Calculated properties

PBE0-D3(BJ)//ωB97X-D3(BJ) run on gas-phase dissociative ionization e⁻ + GeMe3(NHMe) → GeMe2(NHMe) + CH3⁺ + 2 e⁻ (remark: not checked against measurements) finished: thermochemical threshold Eth(0 K) = 13.18 eV
CCSD(T)//ωB97X-D3(BJ) run on gas-phase dissociative ionization e⁻ + IrMeF → IrF⁺ + CH3 + 2 e⁻ (remark: not checked against measurements; a ground state's spin is unsure) finished: thermochemical threshold Eth(0 K) = 12.28 eV
CCSD(T)//ωB97X-D3(BJ) run on gas-phase dissociative electron attachment e⁻ + SiCl2(NEtMe) → SiCl2 + NEtMe⁻ (remark: not checked against measurements) finished: thermochemical threshold Eth(0 K) = 1.65 eV
r2SCAN-D4//ωB97X-D3(BJ) run on gas-phase ion-pair formation e⁻ + TiCl4(SMe2) → TiCl4⁻ + Me2S⁺ + e⁻ (remark: not checked against measurements) finished: thermochemical threshold Eth(0 K) = 6.45 eV